[r2SCAN with a full core hole] a-In–Ga–Zn–O with cation ratio In:Ga:Zn = 2:1:3, O atom (neighbours Zn at 1.90 Å (which has 4 O), In at 2.08 Å (5 O), In at 2.15 Å (6 O), In at 2.28 Å (6 O)), quenched sample no. 3, free of defects, convolved with a 1 eV broadening function, energies calibrated on the observed peak of ZnO (remark: such values missed their lab check; a learned potential made the glass): O K-edge XAS peak position (5th of 5 peaks) = 546.1 eV
[LAK with a full core hole on r2SCAN geometries] amorphous InGaZnO4 of low density (5.24 g/cm³), O atom (neighbours Ga at 1.87 Å (which has 4 O), Zn at 1.89 Å (3 O), Zn at 2.06 Å (4 O), Zn at 2.12 Å (4 O); 3.26 Å from the defect) at an O vacancy (charge +2; the missing O was bonded to 2 Ga and 2 Zn; nearest metals Zn at 1.8 Å, Zn at 2.5 Å, Ga at 2.5 Å, Ga at 2.6 Å and Zn at 3.5 Å), 1 eV broadening, energy scale calibrated to ZnO's measured peak (remark: such values missed their lab check; a learned potential made the glass; includes a lasting rearrangement of the glass): O K-edge XAS peak position (5th of 5 peaks) = 546.5 eV